First-principles data

Within HSE06 hybrid DFT, SnSrTe$_2$ [P$\bar{3}$m1] is found to have a calculated minimum direct band gap of 0.96 eV and a calculated electronic band gap E$_g$ with SOC included of 0.77 eV.

Within r²SCAN+rVV10, titanium ditelluride (TiTe$_2$) [P$\bar{3}$1c] is found to have a total magnetic moment per atom of 0.0 Bohr magnetons per atom.